First-principles data

BEEF-vdW gives monoclinic BaAgCuSeS (space group C2/m) (remark: doubtful: the cell and its end members may not have kept one structure) a ΔE$_{mix}$ vs. Cmme BaAgCuSe$_{2}$ and Cmme BaAgCuS$_{2}$ of 7.244 meV/atom.